r²SCAN run on hexagonal KTaTe2 in P6_3/mmc, No. 194, temperature: 300, doping: 19 finished: complexity factor with 10¹⁹ holes per cm³ at 300 K = 5.3, peak power factor with holes at 300 K for 10 fs = 15.3 μW/(cm K²), peak power factor with holes at 300 K for 10 fs along the best axis = 20.7 μW/(cm K²), ratio of the best axis's peak power factor with holes at 300 K to the worst axis's at that doping = 4.2
r²SCAN run on tetragonal KLiS in P4/nmm, No. 129, temperature: 300, doping: 19 finished: complexity factor with 10¹⁹ holes per cm³ at 300 K = 4.0, peak power factor with holes at 300 K for 10 fs = 18.9 μW/(cm K²), peak power factor with holes at 300 K for 10 fs along the best axis = 27.5 μW/(cm K²), ratio of the best axis's peak power factor with holes at 300 K to the worst axis's at that doping = 13.8